First-principles data

When a C atom (in a molecule with no bond to the surface; bonded to H, 2 C and Ir; C-C 1.43 Å, C-Ir 2.27 Å; one of 4 alike) of intact adsorbed (1,5-cyclooctadiene)(ethylcyclopentadienyl)iridium on SiO2(101) (α-cristobalite, single SiOH: 4.9 nm⁻²) (coverage = 0.61/nm2) is calculated with r2SCAN+rVV10, the C–H bond length is 1.08 Å and the Δz above the uppermost heavy atom of the adsorbate-free surface is 1.5 Å. We ran r2SCAN+rVV10 on a C atom (bonded to H, 2 C and Sc, and to Cu of the surface) of intact adsorbed ScCp3 on bare Cu(111) (coverage 1.14 per nm²) (remark: partly dissociated, with a bond stretched by over 18%) and found that its C–H bond length is 1.12 Å, its length of the C–C bond is 1.44 Å, its C–Sc bond length is 2.62 Å, its C(adsorbate)-Cu(surface) bond distance is 2.38 Å and its Δz above the uppermost heavy atom of the adsorbate-free surface is 2.3 Å. When a C atom (bonded to 3 H and C; C-C 1.48 Å) of intact adsorbed acetylacetone (enol) on HfO2(-111) (monoclinic, hydroxylated, 2.3 terminal OH + 2.3 bridging OH + 2.3 H2O per nm²) (coverage = 0.76/nm2) is calculated with r2SCAN+rVV10 (remark: at best metastable, as a reacted form is lower), the C–H bond length is 1.09 Å and the Δz above the uppermost heavy atom of the adsorbate-free surface is 3.6 Å. When a C atom (bonded to 2 H, N and C; C-N 1.46 Å, C-C 1.53 Å; one of 5 alike) of intact adsorbed Hf(NEt2)4 on Ru(0001), with a quarter layer of O in hcp hollows (2×2) (coverage 0.57 per nm²) is calculated with r2SCAN+rVV10, the C–H bond length is 1.10 Å and the Δz above the uppermost heavy atom of the adsorbate-free surface is 5.1 Å.